DFT results

We ran HSE06 hybrid DFT on gallium at the palladium position in A15 V3Pd (25% Ga) and found that its average DOS within approximately ±0.4 eV of the Fermi level is 0.692 states/eV per atom.
We ran HSE06 hybrid DFT on nickel at the rhodium position in MnRhSi (space group Pnma) (25% Ni) and found that its average DOS within approximately ±0.4 eV of the Fermi level is 0.243 states/eV per atom, its electron spin polarization in an energy window around E_F is -24.09 %, its total magnetization of the cell is 15.08 Bohr magnetons and its maximum local spin moment is 3.944 Bohr magnetons.
We ran r2SCAN+SOC on cadmium at the tin position in Zr3Nb2Sn3 (space group P63/mcm) (1 in 12) and found that its average DOS within approximately ±0.4 eV of the Fermi level is 0.613 states/eV per atom.
When a neutral oxygen vacancy (next to 1 Cr, 4 Mg and 1 Ni) in Mg6CrNiO8 (space group P4/mmm) (32-atom cell) is calculated with r2SCAN+rVV10, the average DOS within approximately ±0.4 eV of the Fermi level is 0.110 states/eV per atom, the electron spin polarization in an energy window around E_F is -28.08 %, the total magnetization of the cell is 10.11 Bohr magnetons and the maximum local spin moment is 3.157 Bohr magnetons.
We ran r2SCAN+D3(BJ)-ATM on ordered MoGe0.75Si1.25 (space group P4mm) and found that its average DOS within approximately ±0.4 eV of the Fermi level is 0.125 states/eV per atom.
When a neutral vanadium-on-germanium antisite defect in V6IrGe (space group Pm-3) (32-atom cell) is calculated with rev-vdW-DF2, the average DOS within approximately ±0.4 eV of the Fermi level is 0.981 states/eV per atom.
We ran HSE12s on lutetium at the yttrium position in Y2Pt3AlSi4 (space group P-4m2) (1 in 8) and found that its average DOS within approximately ±0.4 eV of the Fermi level is 0.222 states/eV per atom.
We ran r2SCAN meta-GGA on a neutral germanium vacancy (next to 1 Si and 3 Sn) in SnGe4Si9 (space group R3m) (42-atom cell) and found that its average DOS within approximately ±0.4 eV of the Fermi level is 0.120 states/eV per atom.
When a neutral tantalum-on-hafnium antisite defect in HfTaVC2 (space group R3m) (35-atom cell) is calculated with DFT-LDA, the average DOS within approximately ±0.4 eV of the Fermi level is 0.398 states/eV per atom.
We ran HSE06 hybrid DFT on copper at the silver position in Pd5Au4Ag2 (space group P-1) (1 in 6) and found that its average DOS within approximately ±0.4 eV of the Fermi level is 0.303 states/eV per atom.
When Rh4LiSn7 (space group C2/m) (close pair) is calculated with DFT (PBEsol), the average DOS within approximately ±0.4 eV of the Fermi level is 0.452 states/eV per atom.
We ran vdW-DF2 on zirconium at the scandium position (10-fold site) in Sc2RuZn4 (space group P4/nmm) (1 in 8) and found that its average DOS within approximately ±0.4 eV of the Fermi level is 0.440 states/eV per atom.
We ran r2SCAN meta-GGA on Zr4NbAu3 (space group P4/mmm) and found that its average DOS within approximately ±0.4 eV of the Fermi level is 1.045 states/eV per atom.
When a neutral Ti vacancy (site 2 of 3) in Ti5NbRu6 (space group Immm) (24-atom cell) is calculated with r2SCAN meta-GGA, the average DOS within approximately ±0.4 eV of the Fermi level is 0.310 states/eV per atom.
When La2Pd2Bi (space group P4/mbm) is calculated with mBEEF, the average DOS within approximately ±0.4 eV of the Fermi level is 0.595 states/eV per atom.
When manganese at the scandium position in ScAl2Si2 (space group P-3m1) (11.1% Mn) is calculated with BEEF-vdW, the average DOS within approximately ±0.4 eV of the Fermi level is 0.333 states/eV per atom, the electron spin polarization in an energy window around E_F is -4.63 %, the total magnetization of the cell is 4.274 Bohr magnetons and the maximum local spin moment is 3.777 Bohr magnetons.
When Ga substituting for Pt in fluorite-type PtAl2 (space group Fm-3m) (1 in 16) is calculated with DFT (PBEsol), the average DOS within approximately ±0.4 eV of the Fermi level is 0.369 states/eV per atom.
When IrPdGe2 (space group Pmn21) is calculated with DFT-LDA, the average DOS within approximately ±0.4 eV of the Fermi level is 0.251 states/eV per atom.
We ran HSE06 hybrid DFT on hexagonal WC (space group P-6m2) and found that its average DOS within approximately ±0.4 eV of the Fermi level is 0.097 states/eV per atom.
We ran WC on a neutral indium vacancy (site 2 of 2) in In2NAs (space group Pmc21) (32-atom cell) and found that its average DOS within approximately ±0.4 eV of the Fermi level is 0.237 states/eV per atom.
When a neutral iron vacancy in L12 Fe3Ni (32-atom cell) is calculated with r2SCAN meta-GGA, the average DOS within approximately ±0.4 eV of the Fermi level is 0.841 states/eV per atom, the electron spin polarization in an energy window around E_F is -68.97 %, the total magnetization of the cell is 70.7 Bohr magnetons and the maximum local spin moment is 2.929 Bohr magnetons.
When a neutral titanium vacancy (next to 10 Pd and 2 Ti) in Ti3Pd5 (space group Ibam) (32-atom cell) is calculated with DFT (PBEsol) (remark: doubtful: it relaxed to a cell whose proportions differ from the given one's by over 8%), the average DOS within approximately ±0.4 eV of the Fermi level is 0.792 states/eV per atom.
We ran HSE06 hybrid DFT on a neutral copper vacancy in CaAgCu4 (space group F-43m) (24-atom cell) and found that its average DOS within approximately ±0.4 eV of the Fermi level is 0.298 states/eV per atom.
We ran r2SCAN meta-GGA on arsenic at the germanium position in BaPd3Ge (space group Imma) (1 in 6) and found that its average DOS within approximately ±0.4 eV of the Fermi level is 0.391 states/eV per atom.